Calculated properties

r2SCAN predicts that Hf4O in Cmce, #64 has a volume per atom of 18.2 Å³ per atom.

r2SCAN+rVV10 predicts that Ag5GaTe6 in C2/m has an Ag 4d projected DOS at the Fermi level (states/eV per Ag atom) of 0.13, a Ga 4s projected DOS at the Fermi level (states/eV per Ga atom) of 0.093, a Ga 4p projected DOS at the Fermi level (states/eV per Ga atom) of 0.089, a Te 5s projected DOS at the Fermi level (states/eV per Te atom) of 0.013 and a Te 5p projected DOS at the Fermi level (states/eV per Te atom) of 0.61.

r2SCAN+rVV10 predicts that iodine trifluoride in Pnma, #62 has a d_NN(I–F) of 1.89 angstrom.

r2SCAN predicts that Cr3Ni2N in P4132, #213 has a chromium 3d occupation number per atom of 4.9, an occupied Cr 3d band centre relative to E_F of -2.45 eV, a nickel 3d occupation number per atom of 8.8, an occupied Ni 3d band centre relative to E_F of -2.11 eV, a nitrogen 2p occupation number per atom of 4.2 and an occupied N 2p band centre relative to E_F of -5.87 eV.

r2SCAN predicts that Ba3Rh2HfO9 in P-3m1 has a volume per atom of 13.3 Å³ per atom.

r2SCAN+rVV10 gives Ta5Se2 in I4/mmm, #139 a shear modulus of 46.8 GPa, a Young modulus of 120 GPa, a Poisson's ratio (μ) of 0.28, a D_calc of 13.4 g cm⁻³, a K of 72.4 GPa and a universal elastic anisotropy (A_U) of 2.1.

r2SCAN+U gives Na2CdNiF6 in P21/c, #14 a Weiss temperature of -3.9 K.

r2SCAN gives Sr5Zn4Ga in P4/mmm, #123 a mean net atomic charge of Sr from Bader analysis of 1.24 e, a mean net atomic charge of Zn from Bader analysis of -1.21 e and a mean net atomic charge of Ga from Bader analysis of -1.36 e.

r2SCAN+rVV10 gives Cs2In2Cl5 in Imma, #74 an In 5s projected DOS at the Fermi level (states/eV per In atom) of 0.21, an In 5p projected DOS at the Fermi level (states/eV per In atom) of 0.057 and a Cl 3p projected DOS at the Fermi level (states/eV per Cl atom) of 0.048.

r2SCAN+rVV10 gives C2H6BF4N5 in P-1 a computed band gap of 4.70 eV.

r2SCAN gives CsBaRhF6 in F-43m, #216 a cesium 5p occupation number per atom of 5.9, an occupied Cs 5p band centre relative to the VBM of -6.15 eV, a barium 5p occupation number per atom of 6.0, an occupied Ba 5p band centre relative to the VBM of -11.94 eV, a rhodium 4d occupation number per atom of 7.1 and an occupied Rh 4d band centre relative to the VBM of -1.87 eV.

r2SCAN predicts that CaRh3C in Pm-3m has a magnetisation μ_0M of 0.062 T and a P(E_F) of -2 %.